Calculated properties

Calculations on a V_O⁰ center (next to 1 Al and 1 Ti) in Sr₃Ti₂AlO₉ in P-3m1, #164 (45-atom cell, from the pure elements) with HSE (remark: doubtful: it includes the strain energy of another functional's geometry) yield an E_form of -1.72 eV.
Calculations on a V_Sb⁰ center (site 8 of 8) in In₃Ga₅Sb₈ in P3m1, #156 (48-atom cell, from the pure elements) with GGA-PBEsol (remark: doubtful) yield an E_form of 1.63 eV.